Calculated properties

According to rev-vdW-DF2, metal–ligand bond scission in the adsorbed Rh(acac)3 precursor giving surface-bound Rh(acac)2 and acac species on Rh(211) (acac: acetylacetonate) (remark: DFT didn't follow the whole path) has a Rh–O distance in the transition state, breaking bond of 2.10 Å, a ν‡ (magnitude of the imaginary frequency, fixed slab) of 101 cm^-1, a Bader charge on the adsorbate in the transition state (net) of -0.70 e and an E_ZPE(TS) − E_ZPE(IS) of -0.12 eV.